First-principles data

At the HSE06 level, TiO2 in P21/c shows a calculated smallest direct gap of 3.92 eV. When TiO2 (anatase, I41/amd) is measured, the smallest direct gap is 3.5 eV.
At the r2SCAN+U level, tetragonal ferric arsenate (FeAsO4) in I4_1md shows a largest altermagnetic splitting between spin-up and spin-down bands of 0.69 eV, an average AM spin splitting of 0.140 eV and an energy of the lowest non-altermagnetic order relative to the lowest altermagnetic order of 7.9 meV per magnetic atom.
At the r2SCAN+rVV10 level, monoclinic NiSe4 in C2/c shows an average volume per atom of 21.9 A^3/atom.
According to r2SCAN, rhombohedral Fe7Al in R-3m has an average volume per atom of 12.0 A^3/atom.
According to r2SCAN+rVV10, monoclinic Tc2SBr2Cl4 in C2/m has an average volume per atom of 23.7 A^3/atom.
According to PBEsol+DMFT at 600 K with a fixed double counting, MnSb in F-43m (double counting: fixed, kelvin: 600) has a proportion of states on the magnetic ions at the poorer edge of the DMFT band gap, defined as 0 if the gap is absent or set by a broad band of 0.00 %.
At the r2SCAN level, hexagonal Ba3MoTc2O9 in P6_3/mmc shows a shear elastic modulus of 74 GPa and a Young's modulus of 189 GPa.
At the r2SCAN level, trigonal InWO in P-3 shows a ΔHf of -0.97 eV atom⁻¹.